Computed values

## BaCu2 (space group P6/mmm), (11-20) surface
DFT-PBE results
workfunction: 2.76 eV

## LiI·H2O (space group Cmcm)
DD-r2SCANH with spin-orbit coupling results
lowest direct band-to-band transition energy minus band gap in DD-r2SCANH: 0.00 eV

## 4H-SiC, doped with 10^17.4 cm⁻³ Al, grown at 1200 °C with anion share 1
VASP (PBEsol with hybrid band edges) results
base-10 logarithm of the hole concentration per cm³: 15.50
μ − μ_sat: -0.609 eV

## NaInSe2 (space group R-3m, No. 166)
DFT-HSE06 results
calculated smallest valence-to-conduction band separation at the same k-point: 2.11 eV

## CaY2CF4 (space group R-3m, No. 166)
r2SCAN, with faces that a learned potential relaxed and DFT didn't results
formation energy of a 5 nm nanoparticle from MLIP-relaxed slabs (no DFT relaxation): -3.180 eV atom⁻¹

## CsPd2Ag (space group R-3m, No. 166)
DFT-r2SCAN results
net magnetization: 0.00 μB/atom

## WAl12 (space group Im-3, No. 204), compare: mixture
DFT (LDA) results
V_0 (LDA): 16.12 Å^3/atom
LDA formation energy: -0.080 eV atom⁻¹

## ZrZn2Al (space group Fm-3m, No. 225)
DFT-PBE results
atomic volume: 16.9 Å^3/atom

## lead metagermanate (space group R-3, No. 148)
r2SCAN+rVV10 results
conduction-band effective mass: 0.92 mₑ

## YSb2O4Cl (space group P4/mmm, No. 123)
r2SCAN+rVV10 results
net magnetization: 0.00 μB/atom

## CaBiO2Br (space group I4mm, No. 107)
DFT-r2SCAN results
net magnetization: 0.00 μB/atom

## Ag3Pd layer on the (111) face of palladium held at 150 °C
Our DFT code (PBE) results
normalized first moment of the d-projected DOS: -3.64 eV
minimum exchange energy with the second layer: 0.13 eV
adsorption energy of CO: -1.49 eV
M-CO stretch of top-site CO: 446 1/cm
fractional surface coverage (θ) of CO: 0.25 ML